Simulation summary

4H-Ge (space group P63/mmc), Mo substituting for Ge (site 2 of 2), 1 in 32 / r2SCAN+D3(BJ)-ATM / net magnetic moment of the simulation cell (spin only): 2 Bohr magnetons / maximum site-projected spin moment: 1.537 Bohr magnetons
Ti4GeC2P (space group P-6m2), neutral Ge interstitial, 32-atom cell, from the pure elements / PET-OMat-S (machine-learned potential) / formation energy: 2.68 eV
MgHg2ZnS4 (space group No. 160), (11-20) surface plane, 4.0 Å film / DFT-HSE06 / calculated Eg^dir: 3.280 eV
Hf2Ti2N (space group No. 65) / PET-OMAD-S (machine-learned potential) / frequency of the highest optical mode at Γ in the computed cell: 541.1 cm⁻¹
Co2PdNi (space group P-6m2), (11-20) surface, 5.1 Å film / HISS (remark: doubtful: the cells may be in different spin or electronic states, so their differences needn't come from the stated change) / total magnetic moment per atom: 1.30 Bohr magnetons per atom
YRhBi2 (space group P4/nmm), (100) surface, 4.5 Å film / DFT-r2SCAN / average distance from each atom to its closest neighbor: 2.775 Å / geometric slab thickness excluding atomic radii: 3.877 Å / minimum atomic pair distance r_min: 2.627 Å
NbCuIn2 (space group No. 123), neutral In antisite on the Nb site, 32-atom cell / DFT-HSE06 / electronic DOS in a window of about ±0.4 eV centered on the Fermi energy: 0.300 states/eV per atom
Ti3TaCoAl5 (space group P4mm) / DFT-PBEsol / volume: 15.0 Å3/atom
HfAgGe2 (space group No. 129), (1 0 1) surface plane, 3.6 Å film / DFT-r2SCAN / calculated electronic band gap: 0.00 eV
NiCuS4 (space group No. 15) / HISS / calculated electronic band gap: 0.00 eV
In6P5As (space group No. 5), (1 0 0) surface plane, 18.8 Å film / HISS (remark: doubtful: it includes the strain energy of another functional's geometry) / surface energy per unit area: 0.76 J/m²
SrMgZn (space group P-6m2), (11-20) surface, 12.0 Å film / DFT-HSE06 (remark: doubtful: it includes the strain energy of another functional's geometry) / surface energy per unit area: 0.63 J/m²